First-principles data

With DFT (r2SCAN), we obtain for an O atom (bonded to 1 Ga and 3 Zn; 3.25 Å from the defect) at an O vacancy (charge 0; the missing O was bonded to 3 Ga; nearest metals Ga at 1.4 Å, Ga at 1.7 Å, Ga at 2.4 Å, Zn at 3.4 Å and Zn at 3.7 Å) in amorphous GaZnO_x (Ga/Zn = 1/2) (remark: such values missed their lab check; a learned potential made the glass; includes a lasting rearrangement of the glass) an oxygen-17 quadrupolar coupling C_Q of -1.99 MHz and an asymmetry ηQ of the quadrupole coupling tensor of 0.22.